Crystal & Symmetry & Case & Method & Remark & Result \\
\hline
RhIn$_{2}$ & #225 & - & DFT (PBEsol) & - & bulk modulus 109 GPa \\
Ba2SrAlO & P4/mmm & - & HSE06 hybrid DFT & - & density of states within about 0.4 eV of the Fermi level 0.511 states/eV per atom; shear modulus (Hill average) 22.28 GPa; Young's modulus (Hill average) 55.22 GPa; elastic constant C11 56.68 GPa; elastic constant C12 13.41 GPa; elastic constant C13 29.54 GPa \\
Ga$_{8}$P$_{3}$As$_{3}$Sb$_{2}$ & #38 & neutral arsenic vacancy defect ($\mathrm{Vac_{As}}$) (site 1 of 2), vs. pure elements, 32 atoms/cell & PET-OMAD-S+D3(BJ) (machine-learned potential) & - & formation energy 2.50 eV \\
CrPt$_{5}$ & #123 & - & r2SCAN meta-GGA & - & net magnetic moment 0.39 μB per atom \\
magnesium boron nitride (Mg$_{3}$BN$_{3}$) & #123 & lead replacing boron ($\mathrm{Pb_{B}}$), 1 of 8 replaced & HSE06 hybrid DFT & doubtful & substitution energy 7.87 eV \\
Mg6Rh2Pd & P-3m1 & Ag substituting for Mg (next to 3 Mg, 1 Pd and 3 Rh), 1 in 24 & MACE-MPA-0 (machine-learned potential) & - & substitution energy 0.50 eV \\
Zn$_{2}$GaNO$_{2}$ & #36 & cadmium replacing gallium ($\mathrm{Cd_{Ga}}$), 1 of 6 replaced & HSE06 hybrid DFT & doubtful: it includes the strain energy of another functional's geometry & substitution energy 4.34 eV \\
Fe4RhNi3 & Pmma & - & DFT (PBEsol) & - & density of states within about 0.4 eV of the Fermi level 1.141 states/eV per atom; spin polarisation near the Fermi level -8.76 %; largest spin moment on one atom 2.588 μB \\
Sc$_{8}$BiSbTe$_{6}$ & #42 & - & PET-OMat-S (machine-learned potential) & - & volume 26.3 Å³ per atom \\
Ca$_{8}$As$_{5}$P & #82 & neutral calcium vacancy defect ($\mathrm{Vac_{Ca}}$) (site 1 of 2), 28-atom supercell & DFT (PBEsol) & - & density of states within about 0.4 eV of the Fermi level 0.477 states/eV per atom \\
(101)-oriented Nb$_{4}$GaGe surface & #124 & slab thickness = 6.0 Å & r²SCAN+SOC & - & calculated band gap 0.00 eV \\
Y6Rh4Zn3Au3 & Amm2 & - & r2SCAN meta-GGA & - & volume 20.5 Å³ per atom \\
(110)-oriented V$_{3}$Fe$_{2}$ surface & #123 & slab thickness = 8.1 Å & DFT (PBEsol) & - & surface energy 2.75 J/m² \\
Y4GaScN6 & C2/m & - & HSE06 hybrid DFT & - & volume 13.3 Å³ per atom \\
Sc$_{2}$Cu$_{10}$Ga$_{13}$Si & #8 & - & r²SCAN+D3(BJ)-ATM+SOC & - & density of states within about 0.4 eV of the Fermi level 0.247 states/eV per atom \\
ZrTeHI & #160 & atomically thin sheet, 2-layer slab & rVV10 & - & cleavage energy 0.48 J/m² \\
Y5Al3C4 & P4/mbm & B substituting for C (next to 2 Al), 12.5% B & BEEF-vdW & - & density of states within about 0.4 eV of the Fermi level 0.353 states/eV per atom \\
Nb$_{2}$AsP & #7 & - & DFT (PBEsol) & - & lattice constant a 4.782 Å; lattice constant b 9.553 Å; lattice constant c 6.207 Å \\
W$_{2}$Ru$_{4}$IrPt & #38 & - & rev-vdW-DF2 & - & volume 14.3 Å³ per atom \\
TaFeTe$_{2}$ & #156 & atomically thin sheet, 2-layer slab & HSE06+D3(BJ) & doubtful: the cells may be in different spin or electronic states, so their differences needn't come from the stated change & density of states within about 0.2 eV of the Fermi level 0.138 states/eV per atom; spin polarisation near the Fermi level 61.27 %; largest spin moment on one atom 2.282 μB \\
HfVS$_{4}$ & #164 & lutetium replacing hafnium ($\mathrm{Lu_{Hf}}$), 1 of 6 replaced & HSE06+D3(BJ) & doubtful: it includes the strain energy of another functional's geometry & substitution energy 1.03 eV \\
Zr2TiGeO8 & C2/m & - & HSE06 hybrid DFT & - & calculated widest gap near the Fermi level 3.166 eV; calculated gap between filled and empty levels 3.166 eV \\
Sc2Fe3Al & P63/mmc & (10-10) surface, 4.3 Å film & r2SCAN meta-GGA & - & work function 3.19 eV \\
In$_{2}$GaP$_{2}$As & #119 & neutral indium vacancy defect ($\mathrm{Vac_{In}}$), vs. pure elements, 30 atoms/cell & WC & doubtful: it includes the strain energy of another functional's geometry & formation energy 3.27 eV \\